Computed values

compound	space group	system	method	result
Hf-Ni compound HfNi3	#59	-	r2SCAN meta-GGA	density of states within about 0.2 eV of the Fermi level 0.441 states/eV per atom; shear modulus (Hill average) 75.65 GPa; Young's modulus (Hill average) 200.9 GPa; Poisson's ratio (Hill average) 0.328; longitudinal speed of sound in a polycrystal 5.048 km/s; transverse speed of sound in a polycrystal 2.555 km/s
palladium silver germanide (Pd2AgGe)	#123	on the lattice of Pd2AgSn	DFT-LDA	density of states within about 0.2 eV of the Fermi level 0.702 states/eV per atom; mean Fermi velocity 4.125 10⁵ m/s
Hf-Ti-Al compound Hf2Ti2Al3	#191	+1.5% uniaxial strain along [1-100]	GGA-PBEsol	density of states within about 0.2 eV of the Fermi level 0.514 states/eV per atom; energy relative to the unstrained cell 2.481 meV/atom; uniaxial stress, positive in tension 3.195 GPa
Sc-Ti-Mn compound ScTiMn4	#216	spins parallel	BLYP	density of states within about 0.2 eV of the Fermi level 1.179 states/eV per atom; spin polarisation near the Fermi level 47.09 %; largest spin moment on one atom 0.665 μB
Si3CGe2	#44	at 6 GPa	r2SCAN meta-GGA	density of states within about 0.2 eV of the Fermi level 0.070 states/eV per atom
Ta5Mn3	P4/mmm	-	GGA-PBEsol	density of states within about 0.2 eV of the Fermi level 0.370 states/eV per atom
Sc5P4Se	#71	on the lattice of Sc5As4Se	GGA-PBEsol	density of states within about 0.2 eV of the Fermi level 0.197 states/eV per atom
barium lead ruthenium germanide (BaPbRuGe2)	#107	-	LDA (VWN)	density of states within about 0.2 eV of the Fermi level 0.679 states/eV per atom
iron rhodium silicide (Fe3RhSi4)	#146	-	vdW-DF-cx	density of states within about 0.2 eV of the Fermi level 0.763 states/eV per atom; spin polarisation near the Fermi level 18.81 %; largest spin moment on one atom 0.478 μB
ScPt2Pb	Cmcm	-	r2SCAN meta-GGA	density of states within about 0.2 eV of the Fermi level 0.451 states/eV per atom
Pt3Se4	R-3m	-	vdW-DF3-opt2	density of states within about 0.2 eV of the Fermi level 0.342 states/eV per atom
palladium nickel platinum silicide (PdNiPtSi2)	#26	+2.4% biaxial strain in the (100) plane, other dimensions held	rMS-RPBEl	density of states within about 0.2 eV of the Fermi level 0.172 states/eV per atom